DFT results

GaIrO6Sr (P312) by DFT (LDA) (remark: doubtful: it includes the strain energy of another functional's geometry) => formation enthalpy -1.8 eV atom⁻¹
Sr6Ca6SnSi5 (P-6) by PET-MAD-S 1.6 (machine-learned potential) => formation enthalpy -0.6 eV atom⁻¹
SrNi2Ga2 (I4/mmm) by DFT-r2SCAN => formation enthalpy -0.4 eV atom⁻¹
Te12Ti3Zr (Cm) by DFT-r2SCAN (remark: doubtful: it includes the strain energy of another functional's geometry) => formation enthalpy -0.6 eV atom⁻¹